Computed values

Formula, Case, Theory, Remark, Mo-H separation at the saddle point for the dissociating bond [Å], H–H separation in the transition state for the incipient bond [Å], "Magnitude of the imaginary vibrational wavenumber at the saddle point, slab kept rigid [1/cm]", Transition-state net Bader charge of the adsorbate [e], ZPE correction to the forward barrier [eV]
reaction MoH2Cp2* + H* → MoHCp2* + H2* on Mo(321) precovered with 10.8 H per nm², 1.67 nm² cell, rev-vdW-DF2, "the barrier may be too high, as the path starts above the reactants' lowest state", 2.05, 1.04, 417, -1.30, -0.10